First-principles data

Mn8Co10NiPd [I4/mmm, #139] | DFT (LDA) | net spin moment: 1.60 μ_B/atom